{"formula": "a-InGaZnO (In:Ga:Zn = 1:3:2)", "case": "Zn atom (neighbours O at 2.02, 2.07, 2.08, 2.13, 2.19 and 2.33 Å; nearest metal Ga at 2.87 Å), undefected host, quenched structure no. 2", "xc": "r2SCAN ΔSCF", "remark": "not checked against measurements; a learned potential made the glass", "Zn 2p binding energy relative to the average for zinc in the defect-free film [eV]": -0.44}
{"formula": "a-InGaZnO (In:Ga:Zn = 2:2:1)", "case": "Zn atom (neighbours O at 1.88, 1.93, 1.95 and 2.12 Å; nearest metal Zn at 2.90 Å), undefected host, quenched structure no. 2", "xc": "r2SCAN ΔSCF", "remark": "not checked against measurements; a learned potential made the glass", "Zn 2p binding energy relative to the average for zinc in the defect-free film [eV]": -0.27}
{"formula": "amorphous In-Zn oxide (In:Zn = 2:1)", "case": "Zn atom (neighbours O at 1.89, 1.97, 1.99 and 2.12 Å; nearest metal In at 3.10 Å), defect-free, quenched sample 2", "xc": "HSE06 ΔSCF on r2SCAN geometries", "remark": "not checked against measurements; a learned potential made the glass", "Zn 2p binding energy relative to the average for zinc in the defect-free film [eV]": -0.27}
{"formula": "InGaZnO4 (amorphous, quench rate = 3 K/ps)", "case": "Zn atom (with a share of the trapped electrons; neighbours O at 2.01, 2.01 and 2.01 Å; nearest metal In at 2.57 Å; 4.3 Å from the defect) at interstitial H (charge -1; as a hydroxyl; nearest metals Ga at 2.4 Å, In at 2.4 Å, Zn at 2.4 Å, In at 2.7 Å and Ga at 3.4 Å)", "xc": "HSE06 ΔSCF on r2SCAN geometries", "remark": "not checked against measurements; a learned potential made the glass; metals trap two of the electrons, and in HSE06 such forms are almost never as stable as charge +1; includes a lasting rearrangement of the glass; without the cell's charged background, about 0.2 eV higher per unit of positive charge", "Zn 2p binding energy relative to the average for zinc in the defect-free film [eV]": -0.01}